Within transition-state theory on rev-vdW-DF2//r2SCAN+rVV10 (no better than guessing on published processes), the initial uptake of (2,4-dimethylpentadienyl)(ethylcyclopentadienyl)ruthenium after the inhibitor ethanol (100 Pa; a full layer wherever it stays) on bare TiN(100) substrate compared with an amorphous Si3N4 substrate exposing 4.3 NH2 and 4.3 NH sites per nm² (precursor at 10 Pa) (remark: this method missed its lab check on sticking probabilities; first steps on ideal surfaces, not a film's selectivity; one patch of a glass that a learned potential made; the limits are for a further step that takes 1 s or no time; the slab has a lower form; this approach missed its lab check on selectivity; uptake on Si3N4 is rough; uptake on TiN(100) is rough) is found to have a lower limit of lg(r_TiN(100)/r_Si3N4) at 150 °C of -68.9 and an upper bound of the log10 uptake-rate ratio of TiN(100) to Si3N4 at 150 °C of -61.6.